Calculated properties

PET-OMat-S (machine-learned potential) run on Ta2NbWMo2 [Cmm2] finished: heat of formation = -0.07 eV per atom
PBE+D3(BJ) run on HfSe6Zr2 [C2/m], freestanding sheet, 2 ML finished: CBM depth below vacuum = 5.17 eV
DFT (r2SCAN) run on AlB2N2P [Imm2], (100) surface, 8.0 Å film (remark: doubtful: the gap is so narrow that the bands may be crossed or inverted) finished: calculated minimum direct energy gap = 0.031 eV
DFT (LDA) run on indium monotelluride-I, (101)-oriented surface, 11.0 Å thick (remark: doubtful: it includes the strain energy of another functional's geometry) finished: surface energy γ = 0.41 J/m²